| formula | symmetry | system | functional | remark | result |
|---|---|---|---|---|---|
| alpha-Al2O3 | R-3c, rhombohedral | C–Cl complex (C_{Al}–Cl_{O}), in its lowest form at each charge | hybrid DFT (HSE06) | not checked against measurements | trace of the relaxation volume tensor for q = +2, E_F at the VBM 14.8 Å^3; defect relaxation volume in charge state +2 at E_F = E_CBM 31.2 Å^3; change in formation energy per unit tensile biaxial strain in the (001) plane for charge state +2 with the Fermi level at the valence band maximum 8 meV/%; rate of change of the formation energy with uniaxial-stress tensile strain along [100], q = +2, Fermi energy at the valence band edge, lowest value over orientations -34 meV/%; max. dE_f/dε over orientations (uniaxial stress ∥ [100], tensile ε > 0, q = +2, E_F = E_VBM) 69 meV/% |
| OH adsorbed on a silicon-terminated Mo3Si(110) slab precovered with 11.8 oxygen atoms per nm² | - | 1.35 nm² cell | rev-vdW-DF2 | the surface itself rearranges; the layer has a lower arrangement that the search missed | d(O_ads–Si_surf), shortest 1.62 angstrom; d(O–H) in the adsorbate 0.97 angstrom |
| HfO2 (amorphous) contacted on both sides by Ti3AlC(001) | - | Ti atom (bonded to 1 O at 2.08 Å, 1 C at 2.10 Å and 4 Al at 2.73 to 3.08 Å; bonded to the added O; 1.8 Å into the electrode from the electrode's outer plane) at O on C's site (2.0 Å into the electrode from the electrode's outer plane) in a stack | PBEsol ΔSCF on r2SCAN geometries | atoms' shifts narrowly missed their lab check; one small model of the interface; the stack's own moments are left out | Ti 2p binding energy shift with respect to the same atom without the defect 0.09 eV; Ti 2p chemical shift due to initial-state effects, relative to the same atom in the defect-free system 0.18 eV; final-state relaxation contribution to the Ti 2p BE shift vs. the same atom with no defect -0.09 eV |
| amorphous Ga-Zn mixed oxide with a molar Ga-to-Zn ratio of 5:1 | - | O atom (bonded to 3 Ga; 3.46 Å from the defect) at an O vacancy holding two H (charge +2; as one H on metal and a hydroxyl; the missing O was bonded to 2 Ga and 1 Zn; nearest metals Ga at 1.8 Å, Ga at 2.1 Å, Zn at 2.5 Å, Ga at 2.9 Å and Ga at 3.1 Å) | LAK on r2SCAN geometries | such values missed their lab check; a learned potential made the glass | ¹⁷O quadrupolar coupling constant C_Q 5.01 MHz |
| germanium (111) surface, fully hydrogen-terminated with one H per top Ge atom, after adsorbing 1.6 H per nm² | - | 1.25 nm² cell | rev-vdW-DF2//r2SCAN+rVV10 | a rebuilt layer, which a real surface needn't reach; r2SCAN+rVV10 missed its lab check on level shifts | change in vacuum level on surface modification, aligned to the potential in the slab interior 0.11 eV |
| amorphous In-Ga mixed oxide with a molar In-to-Ga ratio of 2:1 | - | O atom (bonded to 2 In and 2 Ga; 2.84 Å from the defect) at an O vacancy holding one H (charge -1; as H on metal; the missing O was bonded to 3 In and 1 Ga; nearest metals In at 1.9 Å, Ga at 2.1 Å, In at 2.1 Å, In at 2.6 Å and In at 3.3 Å) | DFT (r2SCAN) | such values missed their lab check; a learned potential made the glass; the structure isn't a minimum in HSE06; it may ionize in a larger cell; metals trap two of the electrons, and in HSE06 such forms are almost never as stable as charge +1 | ¹⁷O quadrupolar coupling constant C_Q 2.36 MHz; asymmetry parameter η of the electric field gradient tensor 0.08 |
| Ga2O3 with an amorphous structure | - | O atom (bonded to 3 Ga; 2.85 Å from the defect) at interstitial H (charge -1; as a hydroxyl; nearest metals Ga at 2.4 Å, Ga at 2.5 Å, Ga at 2.7 Å, Ga at 3.3 Å and Ga at 3.3 Å) | LAK on r2SCAN geometries | such values missed their lab check; a learned potential made the glass; metals trap two of the electrons; includes a lasting rearrangement of the glass | ¹⁷O quadrupolar coupling constant C_Q 6.00 MHz |
| anatase-phase TiO2 with 1 B substituted for Ti and 1 H inserted interstitially in a cell of 16 formula units | - | lowest arrangement found, stress-free, space group P1 | r2SCAN+rVV10 | not checked against measurements | average distance from Ti to its bonded neighbors 1.942 angstrom; shortest Ti bond length 1.799 angstrom; ECN of Ti 5.9; largest Ti displacement magnitude u_max from ideal positions 0.13 angstrom; average distance from B to its bonded neighbors 1.377 angstrom; shortest B bond length 1.363 angstrom |
| atomic Ge on a single PtS2 sheet (1T polytype, isolated adatom) | - | - | r2SCAN+rVV10 | this method missed its lab check on barriers; the program warned about an electronic state | E_d (hopping, easiest direction) 0.112 eV |
| solid Eu(C4H14NSi2)3(thf)2 (C4H14NSi2 has SMILES C[SiH](C)[N-][SiH](C)C) | - | molecular crystal, space group P21/c, 4 formula units per primitive cell | r2SCAN+rVV10//rev-vdW-DF2 | the same calculation in rev-vdW-DF2 missed its lab check on differences between like compounds | static sublimation energy without vibrational contributions 170.8 kJ mol⁻¹; ΔH_subl at 298 K (est., static energy less 2RT) 165.8 kJ mol⁻¹ |
| MoH2Cp2 adsorbed on Si-terminated tetragonal MoSi2(112) precovered with 4.8 I per nm² | - | 1.65 nm² cell | RPBE//rev-vdW-DF2 | the same calculation in rev-vdW-DF2 missed its lab check on clean surfaces; the surface itself rearranges; the layer rearranges into a higher form than its reference, and a lower one may exist | adsorption energy (negative values indicate binding) 1.85 eV |
| substitutional N on an O site near the amorphous Al2O3/amorphous InGaZnO4 interface | - | 6.5 Å into the amorphous InGaZnO4 from interface 1 | HISS | one site in one model; one charge is only metastable; the glass itself may hold the carrier; includes a wider rearrangement of the stack; an unsure charge correction; its depth differs with its charge; the same calculation in HSE06 missed its lab check | defect level (+5/+4) above E_V of a-InGaZnO4 4.21 eV |
| the reaction CH2CH2I* → CH2CHI* + H* on Pt(111) | - | - | rev-vdW-DF2 | - | d(C–H) at the transition state for the bond being cleaved 1.43 angstrom; magnitude of the TS imaginary frequency with the slab atoms held fixed 729 cm-1; net adsorbate charge at the transition state from Bader analysis 0.36 e; ZPVE correction to the forward barrier height -0.16 eV |
| Al3Sc | Pm-3m, cubic | randomly distributed substitutional Cl on Al sites, 2.9 per 100 lattice sites, or 4% of the Al sites, atoms at rest, averaged over directions | PBEsol + Kubo-Greenwood | - | residual resistivity ρ_0 48.5 μΩ·cm; ρ_res/c (c = defect concentration) 17 μΩ cm per % of sites |
| C-doped InSb (F-43m, 9.0×10²⁰ cm⁻³, 6.25% of Sb sites substituted) | - | periodic array of neutral dopants, at the undoped r2SCAN+rVV10 lattice, no spin-orbit coupling | TASK on r2SCAN geometries | the same calculation in HSE06 missed its lab check | calculated ΔE_g on doping (host-like band edges) -0.377 eV |
| ferroelectric orthorhombic HfO2 | - | Y–vacancy complex (Y_{Hf}–Va_{O}), in its lowest form at each charge | DFT (r2SCAN) | the supercell may bias an open shell's anisotropy; not checked against measurements | lowest principal value of the force dipole tensor at defect charge q = 0 (positive when it dilates the crystal) 4.5 eV; median of the three elastic dipole tensor eigenvalues for the defect with charge 0 (positive when the crystal tends to expand) 5.3 eV; elastic dipole tensor, max. principal value (q = 0, > 0 for expansion) 8.1 eV |